When HfNbSi2 (Pc) is calculated with r2SCAN, the V/N is 16.3 Å³/atom.